Computed values

Task: estimate the PET-OMat-S (machine-learned potential) result for Zn2PN3 [Cmc2_1] (-1% [100] uniaxial strain).
Answer: volume per atom 10.7 Å³/atom

Task: estimate the HSE12s result for NiPdGe [P4/nmm] (-1.5% biaxial strain parallel to (110)).
Answer: volume per atom 13.0 Å³/atom